Q: What does DFT-r2SCAN give for a near-interface dangling-bond defect on a Si atom bonded to three other Si atoms, in Al-doped HfO2/SiO2 on (001) silicon (0.7 Å deep in Si, interface 4, bottom Si(001)/SiO2 interface) (remark: one site in one model; one charge is only metastable; the same calculation in HSE06 failed its lab check)?
A: The ε(+1/0) − E_VBM, Si is -0.15 eV.

Q: What does TASK give for a Si dangling bond (backed by three Si, a model of the Pb1 centre) with B in place of the Si near the interface of Si4O5N2 on Si(001) (d_int = 1.1 Å (in Si, from interface #2)) (remark: one site in one model; the same calculation in HSE06 missed its lab check)?
A: The ε(0/-1) − E_VBM, Si is 0.94 eV.

Q: What does TASK give for a Si dangling bond (backed by three Si, a model of the Pb1 centre) with N in place of the Si near the interface of SiO2 on Si(001) (d_int = 0.7 Å (in Si, from interface #2)) (remark: one site in one model; one charge is only metastable; the same calculation in HSE06 missed its lab check)?
A: The ε(0/-2) − E_VBM, Si is 1.47 eV.

Q: What does DFT-r2SCAN give for an O vacancy with added H near the HfO2/Si(001) interface (0.3 Å into the amorphous HfO2 from interface 1, the upper (001) face of Si against HfO2) (remark: one site in one model; a metastable level in HSE06; the same calculation in HSE06 missed its lab check)?
A: The ε(0/-1) − E_VBM, Si is 0.39 eV.

Task: estimate the TASK result for an O vacancy near the interface of Hf0.5Zr0.5O2/SiO2 on Si(001) (4.7 Å into the amorphous Hf0.5Zr0.5O2 from interface 3, the second interface of SiO2 with Hf0.5Zr0.5O2, at a site bonded to 2 Hf + 1 Zr) (remark: one site in one model; a metastable level in HSE06; the glass itself may hold the carrier; includes a wider rearrangement of the stack; not converged with the cell's size; a lower structure may be missing; the same calculation in HSE06 missed its lab check).
Answer: ε(+2/+1) − E_VBM, Si 0.88 eV

Q: What does HISS give for interstitial H in the Si3N4/Si(001) interface region (depth 1.0 Å in Si (interface 1), bonded to 1 N in charge state +1 and to 1 Si in charge state -1) (remark: one site in one model; a metastable level in HSE06; the same calculation in HSE06 missed its lab check)?
A: The ε(+1/0) − E_VBM, Si is 1.27 eV and the ε(0/-1) − E_VBM, Si is 0.84 eV.